Computed values

the gas-phase dissociation CuCp(C2Me2) → Cu(C2Me2) + Cp, C2Me2: 2-butyne by ωB97M-V//ωB97X-D3(BJ) (remark: not checked against measurements) → D_0 3.54 eV
ordered Ge0.25Si0.75 [#115], aluminum substitutional on germanium, ordered alloy by HSE06 hybrid DFT → dNN(Al–Si) at q = 0 2.41 Å, displacement of Al from the lattice site in charge state 0 0.02 Å
2H-MoS2 (P63/mmc) with Nb on 12.5% of the Mo sites (2.3×10²¹ cm⁻³), bulk layered crystal, periodic array of neutral dopants, at the undoped r2SCAN+rVV10 lattice, no spin-orbit coupling by HSE06 on r²SCAN+rVV10 geometries (remark: not checked against measurements) → free-hole-to-acceptor ratio p/NA 1, computed undoped band-gap energy Eg0 1.489 eV
bare W(110), reaction Hf(OtBu)4 → Hf(OtBu)3* + OtBu* (Hf(OtBu)4 = tetrakis(tert-butoxo)hafnium) at a full inhibitor layer of butanal (bound by butanal → C4H7O* + ½ H2; 4.0 per nm²), less one molecule per cell,, 1.48 nm² cell, gas at 10 Pa by transition-state theory on rev-vdW-DF2//r²SCAN+rVV10 (remark: not checked against measurements; from a constrained structure, not a true saddle; with estimated vibrations) → log10 of the rate constant from the adsorbed state in s⁻¹ at 250 °C -20.0
monoclinic ZrO2, molybdenum substitutional on zirconium, net spin moment: 2 μB for charge 0, 3 μB for charge -1 by r2SCAN meta-GGA (remark: such energies were too low in their lab check) → vertical excitation energy from the defect level to the CBM, initial charge state -1 2.07 eV
Si(100)-(2×1), with one Cl on each dimer atom, one impact of a neutral 50 eV Ar atom, incident along the normal, on a line that passes 0.51 Å from Cl 1.9 Å above the top and 0.27 Å from Si at the top, slab at 0 K, depths below the host's highest atom, negative above it by r²SCAN molecular dynamics (remark: one trajectory, not a mean) → projectile KE after 37.6 fs 8.33 eV, projectile KE after 62.5 fs 4.35 eV, projectile KE after 142.2 fs 1.39 eV, projectile KE after 208.2 fs 1.96 eV, projectile KE after 250.2 fs 2.03 eV
F in place of one Ru atom 0.7 Å below the Ru(10-10) surface, F relaxes off the site by RPBE on rescaled rev-vdW-DF2 geometries (remark: the same calculation in rev-vdW-DF2 missed its lab check on pure metals; metastable, as the impurity lies lower away from the site) → F-for-Ru substitutional energy with μ(F) = E(HF, gas) − ½E(H2, gas) and μ(Ru) = E(solid Ru) per atom 1.23 eV, segregation energy E_seg with respect to the same type of site at a depth of 4.6 Å (negative if this site is favoured) -3.42 eV
interstitial oxygen in low-density amorphous InGaZnO4 (5.53 g/cm³), site forming a peroxide in charge state 0, one O bonded to Ga (1.87 Å) and Zn (1.95 Å), the other to two Zn (1.96 and 2.19 Å) by HSE06 (relaxed in HSE06) (remark: a learned potential made the glass; not checked against measurements, and a related check on crystals missed; the RPA puts such levels lower in energy; one site in one model; includes a lasting rearrangement of the glass; the glass itself moved as HSE06 relaxed it) → trap depth Ec − Et (0/-2) 1.09 eV